DFT results

Calculations on BiO₄Zr (#65) with r2SCAN yield a real part of the dielectric function at 633 nm of 5.0 and an ε_2 at 633 nm of 0.08.
With r2SCAN, we obtain for GaMn₂Ti (#123) a real part of the dielectric function at 633 nm of 1.4 and an ε_2 at 633 nm of 23.
With r2SCAN, we obtain for AgAl₂Ga₅ (#1) a real part of the dielectric function at 633 nm of -34 and an ε_2 at 633 nm of 36.
With r2SCAN, we obtain for Ni₂Ti₃Zr₂ (#12) a real part of the dielectric function at 633 nm of 0.32 and an ε_2 at 633 nm of 22.